formula, system, theory, remark, initial-state Ga 1s core-level binding energy shift relative to the Ga average in the defect-free film [eV], "Ga 1s binding energy shift without final-state effects, relative to the same atom in the absence of the defect [eV]"
Ga2O3 (amorphous), "Ga atom (bonded to 5 O; 3.02 Å from the defect) at an O vacancy holding two H (charge 0; as two H on metals; the missing O was bonded to 3 Ga; nearest metals Ga at 1.6 Å, Ga at 2.0 Å, Ga at 2.1 Å, Ga at 3.0 Å and Ga at 3.6 Å)", r2SCAN, not checked against measurements; a learned potential made the glass; with the core hole its sign may differ, -0.25, -0.10
a-InGaZnO (In:Ga:Zn = 1:4:1), "Ga atom (bonded to 4 O; 3.84 Å from the defect) at an O vacancy holding one H (charge +1; as H on metal; the missing O was bonded to 1 In, 2 Ga and 1 Zn; nearest metals Ga at 1.8 Å, Zn at 2.1 Å, Ga at 2.3 Å, In at 2.4 Å and Ga at 3.5 Å)", r2SCAN, "not checked against measurements; a learned potential made the glass; without the cell's charged background, about 0.2 eV higher per unit of positive charge; with the core hole its sign may differ", 0.71, 0.17
a-Ga-Zn-O (cation ratio Ga:Zn = 5:1), "Ga atom (neighbours O at 1.85, 1.86 and 1.88 Å; H at 1.55 Å; nearest metal Ga at 2.75 Å; 1.55 Å from the defect) at interstitial H (charge -1; as H on metal; nearest metals Ga at 1.5 Å, Ga at 2.5 Å, Ga at 2.8 Å, Ga at 2.9 Å and Ga at 2.9 Å)", r2SCAN, "not checked against measurements; a learned potential made the glass; usually not the lowest form at this charge; includes a lasting rearrangement of the glass; without the cell's charged background, about 0.2 eV higher per unit of positive charge; with the core hole its sign may differ", -0.20, -0.19
a-In-Ga-O (cation ratio In:Ga = 1:2), "Ga atom (neighbours O at 1.79, 1.86, 1.87 and 1.91 Å; nearest metal Ga at 3.20 Å; 2.1 Å from the defect) at an O vacancy (charge +2; the missing O was bonded to 3 Ga; nearest metals Ga at 1.9 Å, Ga at 2.1 Å, Ga at 2.4 Å, Ga at 3.1 Å and In at 3.3 Å)", r2SCAN, "not checked against measurements; a learned potential made the glass; without the cell's charged background, about 0.2 eV higher per unit of positive charge; with the core hole its sign may differ", 0.16, 0.54
amorphous Ga-Zn oxide (Ga:Zn = 1:1), "Ga atom (bonded to 4 O; 3.95 Å from the defect) at an O vacancy holding one H (charge +1; as H on metal; the missing O was bonded to 1 Ga and 2 Zn; nearest metals Ga at 1.7 Å, Zn at 2.0 Å, Zn at 2.2 Å, Zn at 2.9 Å and Zn at 3.8 Å)", r2SCAN, "not checked against measurements; a learned potential made the glass; without the cell's charged background, about 0.2 eV higher per unit of positive charge; with the core hole its sign may differ", -0.25, 0.06
amorphous InGaZnO4, "Ga atom (bonded to 4 O; 3.45 Å from the defect) at an O vacancy holding one H (charge -1; as H on metal; the missing O was bonded to 2 Ga and 1 Zn; nearest metals Ga at 1.5 Å, Ga at 1.5 Å, Zn at 2.0 Å, Zn at 3.8 Å and In at 3.8 Å)", r2SCAN, "not checked against measurements; a learned potential made the glass; metals trap two of the electrons, and in HSE06 such forms are almost never as stable as charge +1; without the cell's charged background, about 0.2 eV higher per unit of positive charge; with the core hole its sign may differ", 0.14, -0.05
a-Ga-Zn-O (cation ratio Ga:Zn = 2:1), "Ga atom (bonded to 4 O; 3.74 Å from the defect) at interstitial H (charge +1; as a hydroxyl; nearest metals Zn at 2.4 Å, Zn at 2.5 Å, Ga at 2.6 Å, Zn at 2.7 Å and Ga at 3.0 Å)", r2SCAN, "not checked against measurements; a learned potential made the glass; includes a lasting rearrangement of the glass; without the cell's charged background, about 0.2 eV higher per unit of positive charge; with the core hole its sign may differ", -0.10, -0.04
amorphous In-Ga oxide (In:Ga = 1:5), "Ga atom (neighbours O at 1.85, 1.89 and 1.93 Å; H at 1.55 Å; nearest metal Ga at 3.06 Å; 1.55 Å from the defect) at interstitial H (charge -1; as H on metal; nearest metals Ga at 1.6 Å, Ga at 2.9 Å, In at 3.4 Å, In at 3.4 Å and Ga at 3.5 Å)", r2SCAN, "not checked against measurements; a learned potential made the glass; usually not the lowest form at this charge; without the cell's charged background, about 0.2 eV higher per unit of positive charge; with the core hole its sign may differ", -0.20, -0.30
a-Ga-Zn-O (cation ratio Ga:Zn = 1:2), "Ga atom (bonded to 4 O; 3.79 Å from the defect) at an O vacancy (charge +2; the missing O was bonded to 1 Ga and 2 Zn; nearest metals Zn at 1.7 Å, Ga at 2.6 Å, Zn at 3.1 Å, Zn at 3.2 Å and Ga at 3.3 Å)", r2SCAN, "not checked against measurements; a learned potential made the glass; without the cell's charged background, about 0.2 eV higher per unit of positive charge; with the core hole its sign may differ", 0.23, 0.24
amorphous In-Ga oxide (In:Ga = 3:1), "Ga atom (bonded to 4 O; to 6 O without the defect; 2.98 Å from the defect) at interstitial H (charge -1; as H on metal; nearest metals In at 1.7 Å, In at 2.1 Å, In at 2.9 Å, Ga at 3.0 Å and In at 3.6 Å)", r2SCAN, "not checked against measurements; a learned potential made the glass; usually not the lowest form at this charge; includes a lasting rearrangement of the glass; without the cell's charged background, about 0.2 eV higher per unit of positive charge; with the core hole its sign may differ", 0.00, 0.29